| Crystal | System | Method | Remark | Magnitude of the difference between its faces' vacuum levels [eV] |
|---|---|---|---|---|
| vacuum-separated HfO₂ (100) slab containing 6 cation planes and constructed from the antipolar orthorhombic structure (space group Pbca) | planes indexed using lattice constants 10.0, 5.2, 5.0 Å, after adsorption of 1 HF on each face of the 26 Å² cell | r2SCAN on r2SCAN+rVV10 geometries | not checked against measurements; sensitive to the arrangement of H | 0.00 |
| vacuum-separated ZrO₂ (100) slab containing 6 cation planes and constructed from the nonpolar orthorhombic structure (space group Pbcn) | planes indexed using lattice constants 5.0, 5.6, 5.2 Å, after adsorption of 2 H₂O on each face of the 29 Å² cell | PBEsol on r2SCAN+rVV10 geometries | not checked against measurements; the Pbcn crystal isn't quite a minimum; sensitive to the arrangement of H | 0.00 |
| isolated slab with 6 metal-atom layers built from bulk P42/nmc Hf₀.₅Zr₀.₅O₂ in the (110) orientation | indices based on a 3.6 × 3.6 × 5.2 Å unit cell, alternating Hf/Zr layers, 2 NH substituted for O per 26 Å² on each side | LDA on r2SCAN+rVV10 geometries | not checked against measurements; it may have no barrier to the lower form; sensitive to the arrangement of H; only metastable | 0.01 |